Computed values

GGA-PBEsol gives tetragonal AuMgSe4Zn2 (I-42m) (remark: doubtful: the cell is unstable against strain in DFT) an elastic constant C11 of 50.26 GPa, an elastic constant C12 of 66.56 GPa, an elastic constant C13 of 56.25 GPa, an elastic constant C33 of 87.00 GPa and an elastic constant C44 of 20.00 GPa. r²SCAN gives Fr3CsBr4F4 (Amm2) (remark: without LO-TO splitting) a top optical phonon of 270 cm-1. OFR2 gives orthorhombic CuMgO2 (Cmme) (remark: doubtful: it includes the strain energy of another functional's geometry) an energy of formation of -1.71 eV/atom. LDA gives rhombohedral Mg2S2Te3Zn3 (R3m) a hole mass (harmonic mean over directions) of 0.280 m_e. HSE gives tetragonal LaPtZn (P4/nmm) a density of states within about 0.2 eV of the Fermi level of 0.521 states/eV per atom. GGA-PBEsol predicts that cubic Cu3LiTe4Ti (P-43m) ((111) in-plane biaxial strain of +1.5%) has a computed smallest direct gap of 1.379 eV. MS-PBEl gives tetragonal Ba2InOSr (P4/mmm) a density of states within about 0.2 eV of the Fermi level of 0.747 states/eV per atom. GGA-PBEsol predicts that rhombohedral Al7As2P2Sb3 (R3m) has a hole mass (harmonic mean over directions) of 0.275 m_e, a shear modulus (Hill average) of 35.05 GPa, a Young's modulus (Hill average) of 89.16 GPa, an elastic constant C11 of 117.2 GPa and an elastic constant C12 of 40.53 GPa. r²SCAN predicts that tetragonal HfPb2 (P4/nmm) (in the unit cell of HfSb2) has a lowest optical phonon at the zone centre (negative if imaginary) of 30.45 cm⁻¹. SevenNet-l3i5 (machine-learned potential) predicts that orthorhombic HfMoN4Zr2 (Pmmm) has an energy of formation of -1.34 eV/atom. HSE predicts that tetragonal AlBGa2P4 (I-42m) has a computed band gap of 1.83 eV. GW (G0W0 from r²SCAN) gives orthorhombic CdHgSSe (Pmm2) a computed smallest direct gap of 0.651 eV. GGA-PBEsol predicts that trigonal MnOs2Sc2Sn (P-3m1) (remark: without LO-TO splitting) has a top optical phonon of 269 cm-1. HSE gives MgCdZn3Te5 (R3m) a volume of 31.2 Å³/atom. r²SCAN gives rhombohedral F6NiW (R-3) a lattice constant a of 5.008 Å, a lattice constant c of 14.00 Å, a density of 5.839 g/cm³ and a mean distance to the nearest neighbour of 1.968 Å. r²SCAN gives trigonal LaLuO6Y2 (P3m1) a lowest optical phonon at the zone centre (negative if imaginary) of 67.70 cm⁻¹, a mean electronic relative permittivity of 4.255, a long-wavelength refractive index (mean over directions) of 2.063 and a birefringence (extraordinary less ordinary index) of -0.040. r²SCAN+D3(BJ) predicts that trigonal S3SeSnZr (P3m1) has a highest zone-centre vibration of the computed cell of 342.3 cm⁻¹. LDA gives HfSn2O6 (P-31m) (-1.2% uniaxial strain along [0001]) a volume of 11.8 Å³/atom. PET-OMAD-S (machine-learned potential) gives tetragonal Rh2Sn2Sr (I4/mmm) an elastic constant C44 of 35.84 GPa, a Poisson's ratio (Hill average) of 0.318, a longitudinal speed of sound in a polycrystal of 4.017 km/s, a transverse speed of sound in a polycrystal of 2.076 km/s and an elastic Debye temperature of 246.9 K. GGA-PBEsol gives tetragonal Au3V (P4/mmm) (remark: not the ground state; doubtful) a density of states within about 0.2 eV of the Fermi level of 0.845 states/eV per atom, a mean Fermi velocity of 4.044 10⁵ m/s, a shear modulus (Hill average) of 45.35 GPa, a Young's modulus (Hill average) of 125.7 GPa, an elastic constant C11 of 241.1 GPa and an elastic constant C12 of 147.4 GPa. GGA-PBEsol gives B1 chromium monocarbide a volume of 8.2 Å³/atom. r²SCAN gives tetragonal AlAsGa4N4 (I-4m2) (external pressure of 10 GPa) (remark: without LO-TO splitting) a top optical phonon of 716 cm-1. LDA gives Ga2AlNAs2 (Cm) an energy of formation of -0.40 eV/atom. GGA-PBEsol gives tetragonal CGa4O4 (I-4) a lowest optical phonon at the zone centre (negative if imaginary) of 150.9 cm⁻¹, a mean electronic relative permittivity of 4.472, a long-wavelength refractive index (mean over directions) of 2.115 and a birefringence (extraordinary less ordinary index) of 0.049.